First-principles data

We ran HISS on Sn at the Al position (site 5 of 8) in ordered AlP0.5As0.5 in No. 156 (1 in 32) (remark: doubtful) and found that its total magnetization of the cell is 0.500 μ_B and its largest on-site spin moment is 0.077 μ_B.